Calculations on the C_N-C_N complex in wurtzite AlN (charge 0, atom: Al with 2 N at 1.85 Å and 2 C at 1.94 to 1.97 Å, 1.9 Å from the defect) with r2SCAN ΔSCF (remark: such values missed their lab check, which had only other elements) yield an Al 2p core-electron binding energy shift (ΔCEBE) relative to the pristine lattice of -0.56 eV, an Al 2p BE shift due to initial-state effects, relative to the perfect lattice of -0.24 eV and a final-state relaxation contribution to the Al 2p BE shift from the perfect-lattice value of -0.32 eV.
With PBEsol ΔSCF on r2SCAN geometries, we obtain for the Cl_O-Ga_Al complex in sapphire (Al2O3) (charge +1, atom: Al with 5 O at 1.77 to 2.04 Å and 1 Cl at 2.25 Å, 2.3 Å from the defect) (remark: such values missed their lab check, which had only other elements) an Al 2p core-electron binding energy shift (ΔCEBE) relative to the pristine lattice of 0.56 eV.
With PBEsol ΔSCF on r2SCAN geometries, we obtain for O on As's site next to interstitial H in zinc-blende AlAs (F-43m) (charge 0, atom: Al with 1 H at 1.87 Å, 1 O at 1.96 Å and 3 As at 2.55 to 2.59 Å, 1.9 Å from the defect) (remark: such values missed their lab check, which had only other elements; one k-point can split like atoms by about 0.3 eV) an Al 2p core-electron binding energy shift (ΔCEBE) relative to the pristine lattice of 0.85 eV.